{"formula": "Ba3B2", "sg": "P4/mbm", "xc": "DFT-r2SCAN", "net magnetic moment [μB/atom]": 0.0}
{"formula": "triclinic C20H18O2N4", "sg": "#2", "xc": "HSE06+D3", "theoretical least direct gap [eV]": 1.66, "density [g/cm³]": 1.31, "energy above competing phases [meV/atom]": 389}
{"formula": "hexagonal Ru3Pt3Ga", "sg": "#176", "xc": "DFT-r2SCAN", "density [g/cm³]": 15.79, "energy above competing phases [meV/atom]": 129, "cohesive energy [eV/atom]": 5.68, "states at Fermi level [per eV per atom]": 0.91}
{"formula": "(1 1 0)-oriented cubic TaNb7Mn16Sn8 surface", "sg": "#225", "xc": "DFT-r2SCAN", "surface energy [J/m2]": 1.4}
{"formula": "tetragonal Ba2Sn2Te", "sg": "#139", "xc": "DFT-r2SCAN", "volume [Å³/atom]": 39}
{"formula": "trigonal Cu2NiWS5", "sg": "#143", "xc": "r2SCAN+rVV10", "remark": "the magnetic order is undecided", "largest atomic moment [μB]": 0.73, "magnetisation [T]": 0.04, "size of the spin polarisation at Fermi level [%]": 58, "lead of parallel spins over the best other order [meV per magnetic atom]": 0.0}
{"formula": "monoclinic Y4Co5Ru", "sg": "#5", "xc": "DFT-r2SCAN", "net magnetic moment [μB/atom]": 0.0}
{"formula": "(40-41)-oriented rhombohedral SiI2 surface", "sg": "#148", "xc": "DFT-r2SCAN", "surface energy [J/m2]": 0.0}
{"formula": "monoclinic Cu5InO4", "sg": "#14", "xc": "r2SCAN+rVV10", "density [g/cm³]": 6.33, "energy above competing phases [meV/atom]": 83, "cohesive energy [eV/atom]": 4.27}
{"formula": "cubic MoC", "sg": "Fm-3m", "xc": "DFT-r2SCAN", "theoretical band gap [eV]": 0.0, "experimental value": "band gap 0 eV (NaCl type, a metal, no gap)"}
{"formula": "Fe3O4", "sg": "C2/m", "xc": "r2SCAN+U", "magnetisation [T]": 0.00, "lead of parallel spins over the best other order [meV per magnetic atom]": -175, "experimental value": "Fe3O4 (magnetite, Fd-3m): saturation magnetisation 0.63 T"}
{"formula": "rhombohedral WO3", "sg": "#161", "xc": "DFT-HSE06", "theoretical band gap [eV]": 3.7, "experimental value": "WO3 (P21/c): band gap 2.76 eV"}
{"formula": "(1 0 -1)-oriented monoclinic MnV11N6 surface", "sg": "#8", "xc": "DFT-r2SCAN", "surface energy [J/m2]": 2.3}
{"formula": "rhombohedral GeBi2Po2Te2", "sg": "#166", "xc": "r2SCAN+D4", "shear modulus [GPa]": 20, "Young's modulus [GPa]": 50}
{"formula": "hexagonal Ti3V2N5", "sg": "#194", "xc": "DFT-PBEsol", "volume [Å³/atom]": 9}
{"formula": "Hg3BeS4", "sg": "Pmn21", "xc": "r2SCAN+rVV10", "net magnetic moment [μB/atom]": 0.0}